{"compound": "SrBa3Sb2O9", "space_group": "P-1, triclinic", "system": "F at the O position, Wyckoff position 2i (0.42, 0.26, 0.57), at the chemical potential limit that most favours the defect", "method": "r2SCAN with HSE06 band edges", "formation energy with Fermi level at valence band top (charge +1) [eV]": -2.04, "formation energy with Fermi level at valence band top (charge 0) [eV]": 2.00, "formation energy with Fermi level at valence band top (charge -1) [eV]": 4.92}
{"compound": "RhSr2O4", "space_group": "I4/mmm, tetragonal", "system": "isolated Co impurity", "method": "r²SCAN", "remark": "it replaces Rh; with a chemical potential of -1.28 eV for the replaced atom", "heat of solution from its element [eV]": -2.13}
{"compound": "(001)-oriented B33 PtHf surface", "space_group": "Cmcm, orthorhombic", "system": "terminated by PtHf over PtHf", "method": "r²SCAN", "outer atoms move out from slab middle (Hf) [Å]": -0.13, "outer atoms move out from slab middle (Pt) [Å]": -0.07}
{"compound": "olivine-type Al2MgS4", "system": "F at the S position, defect on 8d at 0.16, 0.5, 0.24, under the growth conditions where it forms most easily", "method": "r2SCAN with HSE06 band edges", "formation energy with Fermi level in mid gap [eV]": 0.45}